Calculations on Zr3Nb2Ga3 (space group P63/mcm) with r²SCAN yield a worst-axis ρ_0λ of 32.7 ×10⁻¹⁶ Ω m². Calculations on La6Ni3Sn14 (space group Pmm2) with r²SCAN yield a worst-axis ρ_0λ of 61.8 ×10⁻¹⁶ Ω m². With r²SCAN, we obtain for Y2Pd6Sb3 (space group P-62m) a worst-axis ρ_0λ of 25.8 ×10⁻¹⁶ Ω m². Calculations on Sc2Rh5GaB2 (space group P4/mbm) with r²SCAN yield a worst-axis ρ_0λ of 43.2 ×10⁻¹⁶ Ω m². With r²SCAN, we obtain for SrNiPdSn2 (space group I-4m2) a worst-axis ρ_0λ of 14.4 ×10⁻¹⁶ Ω m². With r²SCAN+rVV10, we obtain for SrZr2Se4 (space group Cmcm) a worst-axis ρ_0λ of 100 ×10⁻¹⁶ Ω m². With r²SCAN, we obtain for Ta4NbRu5 (space group P4/mmm) a worst-axis ρ_0λ of 16.1 ×10⁻¹⁶ Ω m² and a transport spin polarization P_t of 10 %. Calculations on Mg3Zn2In (space group P4/mmm) with r²SCAN yield a worst-axis ρ_0λ of 9.43 ×10⁻¹⁶ Ω m².